crystal & method & barrier height for holes going from MnTiO3 to InGaN2 [eV] & barrier height for electrons going from InGaN2 to MnTiO3 [eV] \\
\hline
MnTiO3(01-12) (R-3)/InGaN2(010) (Pmc21) [wurtzite (10-10)] heterostructure & r²SCAN+rVV10 with HSE06 band edges & -0.04 & 1.73 \\